{"compound": "Al5 W1", "space_group": "P6322", "system": "Re_Al (site 3 of 3), sublattice concentration 1/30", "method": "r2SCAN", "D(E) averaged from about 0.4 eV below to about 0.4 eV above EF [states/eV per atom]": 0.262}
{"compound": "Ti2WMoS8", "space_group": "Imm2", "system": "neutral H interstitial, 24-atom cell", "method": "r²SCAN+rVV10", "remark": "doubtful: the average over energy may be far from the value at the Fermi level itself, and can even change the other way", "D(E) averaged from about 0.4 eV below to about 0.4 eV above EF [states/eV per atom]": 0.262}
{"compound": "BaSi2", "space_group": "P6/mmm", "system": "Mg substituting for Si, 1 in 24", "method": "r²SCAN+SOC", "remark": "doubtful: the cells may differ in a second way, such as a distortion that only some of them made, so their differences needn't come from the stated change", "D(E) averaged from about 0.4 eV below to about 0.4 eV above EF [states/eV per atom]": 0.443}
{"compound": "B2 Pt1", "space_group": "Pmmn", "method": "r2SCAN", "D(E) averaged from about 0.4 eV below to about 0.4 eV above EF [states/eV per atom]": 0.294}